hydroxylated (101) face of α-cristobalite SiO2 with 4.9 OH nm⁻² present as single silanols, band of the bend of OH bonded to Al (mixed with the motion of the slab's own bonds; the lower in wavenumber of 2 such; one mode per cell) at the reacting site before the step Al-O-H* + Hf(NMe2)4 → Al-O-Hf(NMe2)3* + HNMe2 (earlier: AlMe3 monomer binds at O-H and loses Me as CH4, then H2O replaces the grafted group's Me with OH, releasing CH4 (twice)), lateral cell size 1.6 nm² / rev-vdW-DF2 (remark: such values missed their lab check in r2SCAN+rVV10; less sure, as it couples to atoms that were held) / harmonic vibrational wavenumber ν̃ 652 cm⁻¹